## model SiOCH: methylated a-SiO2, 2.8 Si-CH3 nm⁻², 1.4 OH nm⁻², dicarbonyl(cyclopentadienyl)cobalt adsorbed, in-plane cell area 1.45 nm², pressure of the gas 10 Pa
transition-state theory on HSE06-D3(BJ)//r2SCAN+rVV10 results
remark: not checked against measurements; one patch of a glass that a learned potential made; the slab may have a lower form
log₁₀ of the equilibrium fractional surface coverage of the undissociated molecule at 250 °C, reactions excluded: -6.6